DFT results

formula  system  functional  remark  thermochemical reaction threshold ΔE(0 K) [eV]
ionizing electron–FeF(CO)₄ collision in the gas phase that yields the FeF(CO)₃ cation, a neutral CO fragment and 2 free electrons  -  ωB97M-V//ωB97X-D3(BJ)  not checked against measurements; far from the other functionals  7.93
gas-phase dissociative ionization e⁻ + SiCl3(NMe2) → SiCl3⁺ + NMe2 + 2 e⁻  -  r2SCAN-D4//ωB97X-D3(BJ)  not checked against measurements  11.75
the gas-phase dissociative ionization e⁻ + TeCl(NEtMe) → TeCl⁺ + NEtMe + 2 e⁻  -  ωB97M-V//ωB97X-D3(BJ)  not checked against measurements  10.79
gas-phase negative ion formation via e⁻ + InCl₂(NH₂) → InCl(NH₂) + Cl⁻  -  r2SCAN-D4//ωB97X-D3(BJ)  not checked against measurements  0.19
gas-phase dissociative electron attachment e⁻ + InCl(NMe2)2 → In(NMe2)2⁻ + Cl  -  r2SCAN-D4//ωB97X-D3(BJ)  not checked against measurements  1.93
the gas-phase dissociative ionization e⁻ + IrCp(CNMe) → Ir(CNMe)⁺ + Cp + 2 e⁻  CNMe: methyl isocyanide  ωB97M-V//ωB97X-D3(BJ)  not checked against measurements; a ground state's spin is unsure  10.31
gas-phase DEA reaction BOCl + e⁻ → BCl⁻ + O  -  r2SCAN-D4//ωB97X-D3(BJ)  not checked against measurements  8.20
gas-phase dissociative ionization e⁻ + RhCp(C2H4)2 → Rh(C2H4)2⁺ + Cp + 2 e⁻  -  ωB97M-V//ωB97X-D3(BJ)  not checked against measurements; a ground state's spin is unsure  10.29
gas-phase DEA reaction TiF₃(NH₃) + e⁻ → TiF₂(NH₃)⁻ + F  -  CCSD(T)//ωB97X-D3(BJ)  not checked against measurements  5.91
the gas-phase dissociative ionization e⁻ + BH2(NEtMe) → BH2⁺ + NEtMe + 2 e⁻  -  ωB97M-V//ωB97X-D3(BJ)  not checked against measurements  13.81
gas-phase DEA reaction SnH₃I + e⁻ → SnH₃⁻ + I  -  B2GP-PLYP-D3(BJ)//ωB97X-D3(BJ)  not checked against measurements  0.98
gas-phase dissociative electron attachment e⁻ + RuCpCl(CO)2 → RuCp(CO)2⁻ + Cl  -  ωB97M-V//ωB97X-D3(BJ)  not checked against measurements  1.65